Calculated properties

ordered MnS0.25Se0.75 (space group Cm), fixed Zn4SSe3 cell
functional: DFT-r2SCAN
average nearest-neighbor distance: 2.395 Å
average Mn-site bond length (4 nearest neighbors): 2.424 Å

tetragonal Cu2CdGeSe4, -3.6% (001) biaxial strain, out-of-plane dimension fixed
functional: DFT-r2SCAN
average nearest-neighbor distance: 2.379 Å
shortest Se–neighbor distance in the first coordination shell: 2.347 Å
longest Se bond length in the first coordination shell: 2.590 Å

Ag2AuCoO4 (space group Pm), fixed Na2AuCoO4 cell
functional: DFT-PBEsol
average nearest-neighbor distance: 1.987 Å
average Ag-site bond length (6 nearest neighbors): 2.468 Å

Cd3Mn2SeTe4 (space group I-4m2), fixed Cd3Zn2SeTe4 cell
functional: DFT-r2SCAN
average nearest-neighbor distance: 2.704 Å
average Mn-site bond length (4 nearest neighbors): 2.636 Å

Cs4H4TeS3 (space group Cm), fixed Rb4H4TeS3 cell
functional: DFT-HSE06
average nearest-neighbor distance: 2.014 Å
mean first-shell distance ⟨R⟩ for the Cs site: 3.258 Å

LiLa2CuO2Se2 (space group P-4m2), fixed LiLa2CuO2S2 cell
functional: DFT-r2SCAN
average nearest-neighbor distance: 2.401 Å
average Se-site bond length (4 nearest neighbors): 2.455 Å

TaAg2Ga3 (space group P4mm), fixed TaAg2Al3 cell
functional: DFT-r2SCAN
average nearest-neighbor distance: 2.808 Å
average Ga-site bond length (12 nearest neighbors): 2.856 Å

As2S3 (space group C2/m), on the lattice of As2Se3
functional: r2SCAN+D3(BJ)
average nearest-neighbor distance: 2.310 Å
mean first-shell distance ⟨R⟩ for the S site: 2.488 Å

BeHg3S2Se2 (space group Fmm2), +2% biaxial strain in the (001) plane, other dimensions held
functional: DFT-HSE06
average nearest-neighbor distance: 2.351 Å
shortest Be–neighbor distance in the first coordination shell: 2.123 Å
longest Be bond length in the first coordination shell: 2.321 Å

MgHg2S3 (space group Immm), fixed MgCd2S3 cell
functional: DFT-PBEsol
average nearest-neighbor distance: 2.631 Å
average Hg-site bond length (6 nearest neighbors): 2.699 Å

Ru2Al3 (space group I4/mmm), ε = +2% along [100], all other strain components zero
functional: DFT-r2SCAN
average nearest-neighbor distance: 2.558 Å
shortest Al–neighbor distance in the first coordination shell: 2.529 Å
longest Al bond length in the first coordination shell: 3.140 Å

RhCu2Zn4 (space group I4/mmm), fixed RhPt2Zn4 cell
functional: DFT-r2SCAN
average nearest-neighbor distance: 2.593 Å
average Cu-site bond length (12 nearest neighbors): 2.742 Å

Rb2PdH6 (space group Fm-3m), ε = +1.6% along [110], all other strain components zero
functional: DFT-r2SCAN
average nearest-neighbor distance: 1.947 Å
shortest Pd–neighbor distance in the first coordination shell: 1.630 Å
longest Pd bond length in the first coordination shell: 1.630 Å

Ga2AlNP2 (space group I-4m2), -3.6% (001) biaxial strain, out-of-plane dimension fixed
functional: DFT-r2SCAN
average nearest-neighbor distance: 2.140 Å
shortest N–neighbor distance in the first coordination shell: 2.017 Å
longest N bond length in the first coordination shell: 2.017 Å

MgCdZnO3 (space group P-3m1), -3% uniaxial strain along [0001], other dimensions held
functional: DFT-r2SCAN
average nearest-neighbor distance: 2.146 Å
shortest Mg–neighbor distance in the first coordination shell: 2.107 Å
longest Mg bond length in the first coordination shell: 2.116 Å

RuPt (space group Pmma), on the lattice of FePt
functional: DFT-r2SCAN
average nearest-neighbor distance: 2.651 Å
average Ru-site bond length (12 nearest neighbors): 2.694 Å

ordered Ta0.5Nb0.5W (space group C2/m), fixed TaW2Mo cell
functional: DFT-r2SCAN
average nearest-neighbor distance: 2.753 Å
average Nb-site bond length (8 nearest neighbors): 2.764 Å

AlB2-type NbB2 (space group P6/mmm), +1.2% shear strain between [11-20] and [0001]
functional: DFT-r2SCAN
average nearest-neighbor distance: 2.004 Å
shortest Nb–neighbor distance in the first coordination shell: 2.430 Å
longest Nb bond length in the first coordination shell: 2.456 Å

K3VSe4 (space group I-43m), fixed Tl3VSe4 cell
functional: DFT-HSE06
average nearest-neighbor distance: 2.626 Å
average K-site bond length (4 nearest neighbors): 3.214 Å

KNaBa2Br6 (space group R3), +1.5% biaxial strain in the (0001) plane, other dimensions held
functional: DFT-r2SCAN
average nearest-neighbor distance: 3.121 Å
shortest Ba–neighbor distance in the first coordination shell: 3.215 Å
longest Ba bond length in the first coordination shell: 3.280 Å

CdPbSeTe (space group P3m1), fixed CdSnSeTe cell
functional: r2SCAN+D3(BJ)
average nearest-neighbor distance: 2.789 Å
mean first-shell distance ⟨R⟩ for the Pb site: 2.916 Å

Hf3Sn (space group Pm-3n), fixed Nb3Sn cell
functional: DFT-r2SCAN
average nearest-neighbor distance: 2.731 Å
average Hf-site bond length (14 nearest neighbors): 3.083 Å

CuO (space group P42/mmc), fixed AgO cell
functional: DFT-r2SCAN
average nearest-neighbor distance: 2.131 Å
average Cu-site bond length (4 nearest neighbors): 2.131 Å

TiFe (space group Cmmm), fixed MnFe cell
functional: DFT-PBEsol
average nearest-neighbor distance: 2.440 Å
average Ti-site bond length (12 nearest neighbors): 2.451 Å